Calculated properties

With rSCAN, we obtain for ScTaMo4 (F-43m) a density of states within about 0.2 eV of the Fermi level of 0.467 states/eV per atom. Calculations on PtPdSe4O10 (P-1) with PBE0@PBE yield a calculated smallest direct gap of 3.002 eV.